Calculated properties

BiSbTe3, freestanding sheet
functional: HSEsol
ionization energy: 5.47 eV

ordered As2S1.5Te1.5, freestanding sheet, -1.5% biaxial strain in its plane
functional: HSE06@PBE
remark: doubtful
ionization energy: 5.95 eV

tin monoselenide (SnSe), freestanding sheet, +3% biaxial strain in its plane
functional: WC
ionization energy: 4.60 eV

Hf3TeSeS4, sheet
functional: HSE06@PBE
ionization energy: 6.22 eV

ordered NaBr0.5I0.5, freestanding sheet
functional: HSEsol
remark: doubtful
ionization energy: 6.98 eV

GeBi2Se4, freestanding sheet
functional: r²SCAN+rVV10
remark: doubtful
ionization energy: 4.98 eV

ScGeBiTe4, sheet, +1.5% biaxial strain in its plane
functional: HSE06 hybrid DFT
remark: doubtful
ionization energy: 6.27 eV

tin(IV) sulfide (SnS2), freestanding sheet, -2.4% biaxial strain in its plane
functional: GGA-PBEsol
ionization energy: 6.51 eV

WS2, sheet
functional: r2SCAN meta-GGA
ionization energy: 5.89 eV

Sn2SeTe, sheet, +2% biaxial strain in its plane
functional: DFT-LDA
ionization energy: 4.79 eV

WMo2S6, sheet, +1.5% biaxial strain in its plane
functional: HSE06 hybrid DFT
ionization energy: 6.25 eV

Mo2S2SeTe, freestanding sheet
functional: HSEsol
remark: doubtful
ionization energy: 6.14 eV

Sn4Se3Te, sheet, +0.75% biaxial strain in its plane
functional: SCAN+rVV10
ionization energy: 4.60 eV

HfZrTi2Se8, sheet, -0.5% uniaxial strain in its plane, at right angles to a shortest lattice vector
functional: HSE06 hybrid DFT
ionization energy: 5.75 eV

ordered GaTe0.5Se0.5, freestanding sheet
functional: rSCAN
remark: doubtful
ionization energy: 5.84 eV

GaB3N2P2, sheet
functional: DFT-LDA
remark: doubtful
ionization energy: 5.40 eV

WMoO6, sheet
functional: HSE12s
remark: doubtful
ionization energy: 9.58 eV

Hg6TeS3Se2, sheet, +1.6% biaxial strain in its plane
functional: GGA-PBEsol
remark: doubtful
ionization energy: 5.33 eV

lead(II) iodide (PbI2), freestanding sheet, +0.5% biaxial strain in its plane
functional: WC
ionization energy: 6.33 eV

SnGeBi4Se8, freestanding sheet, +1% biaxial strain in its plane
functional: HSE06+D3(BJ)
remark: doubtful: the run may have ended in a false, metastable or unconverged electronic or spin state
ionization energy: 6.04 eV

magnesium dichloride (MgCl2), freestanding sheet, +1% biaxial strain in its plane
functional: WC
ionization energy: 8.32 eV

SnMgSSe, freestanding sheet
functional: WC
remark: doubtful
ionization energy: 5.75 eV

SnMoS4, freestanding sheet
functional: r2SCAN meta-GGA
ionization energy: 5.96 eV

PbFCl, freestanding sheet
functional: GGA-PBEsol
ionization energy: 7.17 eV